How well do first-principles methods describe MgH2 (Pbca)?

Bulk modulus. Calculations give 55 GPa with r2SCAN+rVV10 and 54 GPa with r²SCAN. In the lab it is 49.8 GPa (AuSn2 type).